compound, system, functional, remark, lattice period along the armchair axis [Å], lattice parameter in the zigzag direction [Å], thickness d (outermost atomic plane to outermost atomic plane) [Å], polar cation displacement along the armchair direction [Å], in-plane 2D electric polarization [pC/m], effective charge from the dipole moment per metal atom divided by its polar displacement [e]
an SnS-type monolayer of GeSe, "at +4% biaxial strain, relaxed from a polar start", LDA, not checked against measurements, 4.187, 4.069, 2.53, 0.364, 328, 4.8